Calculated properties

r2SCAN+rVV10 predicts that a Ge dangling bond (backed by three Ge) near the interface of GeO2 on Ge(111) (0.9 Å into the Ge from interface 2, total charge 0, reaction: Ge• + H2 → Ge-H + H) (remark: one path at one site in one model; the released atom ends up bonded, not free; not checked against measurements) has an initial-state energy on the reaction path, measured from the bare neutral dangling bond and isolated H$_{2}$ of -0.02 eV, a ΔE$_{TS}$ vs. DB⁰ + H$_{2}$(g) of 1.35 eV and an E$_{FS}$ relative to neutral DB + H$_{2}$(g) of 0.59 eV.